{"compound": "free-standing (011) slab of monoclinic (P21/c) HfO2 with 8 cation layers", "system": "at -1.5% biaxial strain, bare", "method": "HSE06 on r2SCAN+rVV10 geometries", "remark": "not checked against measurements; the k-mesh can miss a band edge", "ionisation energy (mean of both faces) [eV]": 7.72, "electron affinity (mean of both faces) [eV]": 2.03, "calculated band gap (counting any surface states) [eV]": 5.68}